Calculated properties

| compound | symmetry | system | theory | remark | result |
|---|---|---|---|---|---|
| amorphous In-Ga mixed oxide with a molar In-to-Ga ratio of 1:5 | - | Ga atom (bonded to 4 O at 1.83 to 1.88 Å) (the higher in coupling of 2 such), defect-free, quenched sample 6 | r2SCAN | such values missed their lab check; a learned potential made the glass | ⁷¹Ga C_Q 17.3 MHz; quadrupole asymmetry parameter η 0.06 |
| m-ZrO2 | - | Cl_O-Ca_Zr complex, charge -2, spin 1/2, on the O site with 3 Zr at a mean 2.09 Å, about C1 symmetry, nucleus: Zr with 7 O at 2.07 to 2.29 Å, 3.11 Å from the atom with the most spin | r²SCAN on HSE06 geometries | hardly checked against measurements for such a metal; the orbital term is left out, and may be large; the isotropic part lacks core polarization; in a test radical the isotropic part was over 25% off the all-electron value | ⁹¹Zr anisotropic hyperfine coupling constant b (A∥ = a + 2b) -7.05 MHz |
| BN | F-43m | Si on B's site next to interstitial H, charge +1, spin 1/2, about C3v symmetry, nucleus: H with 3 B at 1.60 Å, 1 Si at 1.63 Å and 3 N at 1.79 Å, part of the defect and with the most spin | DD-PBE0 on HSE06 geometries | this charge is never the stable one | isotropic hyperfine constant a of the ¹H nucleus 1223 MHz; T(¹H) (A∥ = A_iso + 2T) 11.2 MHz; site spin magnetisation (Voronoi-cell integration) 0.471 electrons |
| polar Pca2₁ ZrO2 with cation-site fractions of 6.25% Ca and 12.5% Ta | - | stress-free, one quasi-random Zr26Ta4Ca2O64 cell | r²SCAN+rVV10 | - | average QTAIM atomic charge of Ta 3.03 e; average QTAIM atomic charge of Zr 2.69 e; average QTAIM atomic charge of Ca 1.58 e; average QTAIM atomic charge of O -1.33 e |